Simulation summary

CrTiN2 in R-3m by DFT (r2SCAN) → bulk modulus 280 GPa
magnesium zinc oxide Mg2ZnO3 in P-3m1, #164 by DFT (r2SCAN) → bulk modulus 175 GPa
PtS2 on HfS2 by r2SCAN+rVV10 → binding energy 14.4 meV/Å², spacing 3.30 Å, interface dipole -0.0142 eV
In0.125Al0.875N/Al0.3125Ga0.6875N on In0.125Ga0.875N(0001) by HSE06 with spin–orbit coupling (remark: this method failed a lab check: barrier for holes) → hole barrier from the first layer into the second -0.229 eV